- a-HfO$_{2}$ with 6.7 F/nm², reaction Ru(dmbd)(CO)3 → Ru(dmbd)(CO)2* + CO (Ru(dmbd)(CO)3 = tricarbonyl(2,3-dimethylbutadiene)ruthenium), surface cell area 1.19 nm²: r2SCAN+rVV10 (remark: one patch of a glass that a learned potential made; the slab has a lower form) final-state (FS) bond length of the new Ru–F bond 2.28 angstrom